{"compound": "Sc₂Si₂N₄Se", "space_group": "Amm2", "method": "r2SCAN+rVV10", "theoretical band gap [eV]": 1.90}
{"compound": "GaGe₂As", "space_group": "I4̄2d", "method": "HSE06", "theoretical band gap [eV]": 0.63}